Calculated properties

[rev-vdW-DF2//r²SCAN+rVV10] bare Rh(111) following oxygen adsorption, 24.1 × 10¹⁴ cm⁻² O added, removal of one surface atom as RhO2(g), 0.75 nm² surface cell (remark: not checked against measurements; a rebuilt layer, which a real surface needn't reach; an upper bound; r2SCAN+rVV10's magnetism here may be an artefact): energy of removal at the most favourable site found, using surface ligands where any are needed = 5.93 eV
[rev-vdW-DF2//r²SCAN+rVV10] pristine rutile GeO2(110) after substitution of 2 Br for each of 1.9 O/nm², removal of one surface atom as GeBr4(g), 1.07 nm² surface cell (remark: not checked against measurements; an upper bound; sensitive to the slab's thickness): energy of removal at the most favourable site found, using surface ligands where any are needed = 2.27 eV
[RPBE//r²SCAN+rVV10] tetragonal SrTiO3(001) (SrO termination), clean at the outset, carrying 14.9 adsorbed HF per nm², removal of one surface atom as SrF2(g), 1.21 nm² surface cell (remark: not checked against measurements; a rebuilt layer, which a real surface needn't reach; an upper bound): energy of removal at the most favourable site found, using surface ligands where any are needed = 3.11 eV
[HSE06//r²SCAN+rVV10] initially bare amorphous Al2O3, after adsorbing 2.7 HBr per nm², removal of one surface atom as H2O(g), 1.11 nm² cell (remark: not checked against measurements; a rebuilt layer, which a real surface needn't reach; an upper bound; one patch of a glass that a learned potential made): energy of removal at the most favourable site found, using surface ligands where any are needed = 2.16 eV
[r²SCAN+rVV10] rearranged form of amorphous SiO2 with free OH, after adsorbing 2.8 HCl per nm², removal of one surface atom as H2O(g), 1.45 nm² cell (remark: not checked against measurements; a rebuilt layer, which a real surface needn't reach; an upper bound; one patch of a glass that a learned potential made): energy of removal at the most favourable site found, using surface ligands where any are needed = 0.89 eV
[RPBE//r²SCAN+rVV10] originally bare ZrN(100) in which 1.2 N per nm² were replaced by 2 O apiece, removal of one surface atom as ZrO2(g), 0.84 nm² surface cell (remark: not checked against measurements; an upper bound): energy of removal at the most favourable site found, using surface ligands where any are needed = 6.91 eV
[HSE06//r²SCAN+rVV10] initially bare Si(111), with adatoms and rest atoms (2×2), after adsorbing 7.8 Br per nm², removal of one surface atom as SiBr4(g), 1.53 nm² cell (remark: not checked against measurements; a rebuilt layer, which a real surface needn't reach; an upper bound): energy of removal at the most favourable site found, using surface ligands where any are needed = 3.73 eV
[rev-vdW-DF2//r²SCAN+rVV10] bare Nb(110) following oxygen adsorption, 4.3 × 10¹⁴ cm⁻² O added, removal of one surface atom as NbO2(g), 0.92 nm² surface cell (remark: not checked against measurements; an upper bound): energy of removal at the most favourable site found, using surface ligands where any are needed = 8.92 eV